Within PBEsol, an ordered alloy with P on 1 of 16 Mo sites in Mo (space group Im-3m) (neutral Mo15P cell of symmetry Pm-3m, in tension along [100], other stresses relaxed) is found to have a true axial stress σt under 1% tensile strain of 3.13 GPa, a true axial stress σt under 2.5% tensile strain of 7.39 GPa, a true axial stress σt under 5% tensile strain of 13.5 GPa, a true axial stress σt under 7.5% tensile strain of 18.6 GPa, a true axial stress σt under 10% tensile strain of 22.4 GPa and a true axial stress σt under 11.2% tensile strain of 23.5 GPa.
An ordered alloy with Ta on 1 of 8 Ti sites in TiN (space group Fm-3m) (neutral Ti7TaN8 cell of symmetry Fm-3m, in tension along [100], other stresses relaxed) was studied in PBEsol, where its true axial stress σt under 15% tensile strain equals 34.8 GPa and its true axial stress σt under 17.5% tensile strain equals 33.6 GPa.
A periodically ordered alloy containing 1 Os_Ru per 16 Ru lattice sites in ruthenium (Ru) (space group P6₃/mmc, #194) (neutral Ru₁₅Os supercell, space group P-6m2, uniaxial tension along [0001], all other stress components relaxed) was studied in PBEsol, where its true axial stress σt under 1% tensile strain equals 6.00 GPa, its true axial stress σt under 2.5% tensile strain equals 14.5 GPa, its true axial stress σt under 5% tensile strain equals 27.3 GPa, its true axial stress σt under 7.5% tensile strain equals 38.1 GPa, its true axial stress σt under 10% tensile strain equals 46.6 GPa and its true axial stress σt under 10.3% tensile strain equals 46.3 GPa.
Within PBEsol, hafnium oxide (HfO₂) (space group Pca2₁, #29) (polar o-phase (b < c < a setting), uniaxial tensile stress along [100], lateral stresses relaxed) is found to have a true axial stress σt under 1% tensile strain of 3.20 GPa, a true axial stress σt under 2.5% tensile strain of 7.59 GPa, a true axial stress σt under 3.8% tensile strain of 10.7 GPa, a true axial stress σt under 4.4% tensile strain of 11.8 GPa, a true axial stress σt under 5% tensile strain of 12.8 GPa and a true axial stress σt under 5.6% tensile strain of 13.0 GPa.